Simulation summary

Within r2SCAN, ClLi$_4$N [R$\bar{3}$m, no. 166] is found to have an electronic permittivity of 3.68, a lowest optical vibration of 138 cm⁻¹, a highest vibration at Γ, with the longitudinal shift of 705 cm⁻¹ and a polar coupling factor 1/ε∞ − 1/ε0 of 0.160. Within r2SCAN, Bi$_2$PbPo$_2$Te$_2$ [R$\bar{3}$m, no. 166] is found to have an electronic permittivity of 32.31.